First-principles data

cubic ZnNaCs2F6 (Fm-3m)
functional: HSE06
remark: without LO-TO splitting
top optical phonon: 395 cm-1

NbPt2 (Immm), +3% uniaxial strain along [010], other dimensions held
functional: CHGNet 0.3.0 (machine-learned potential)
remark: doubtful: it relaxed to a cell whose proportions differ from the given one's by over 8%
energy relative to the unstrained cell: 11.47 meV/atom
uniaxial stress, positive in tension: 6.724 GPa

CdAlSiN3 (P21), +3% biaxial strain in the (100) plane, other dimensions held
functional: SevenNet-0 (machine-learned potential)
remark: without LO-TO splitting
top optical phonon: 788 cm-1

HfAg2Au (I4/mmm)
functional: PBEsol
density of states within about 0.2 eV of the Fermi level: 0.523 states/eV per atom
mean Fermi velocity: 4.696 10⁵ m/s
shear modulus (Hill average): 44.48 GPa
Young's modulus (Hill average): 121.3 GPa
elastic constant C11: 186.7 GPa
elastic constant C12: 142.9 GPa

tetragonal Zn3AuIr2 (P4/mmm)
functional: HSE06
density of states within about 0.4 eV of the Fermi level: 0.223 states/eV per atom

hexagonal Zr2CAs (P6_3/mmc)
functional: PBEsol
volume: 16.0 Å³/atom

orthorhombic BaNb2O6 (barium metaniobate) (Pbam)
functional: r2SCAN
remark: doubtful
hole mass (harmonic mean over directions): 1.882 m_e

orthorhombic Al2Ru (Fddd)
functional: N12-SX
theoretical smallest direct gap: 1.831 eV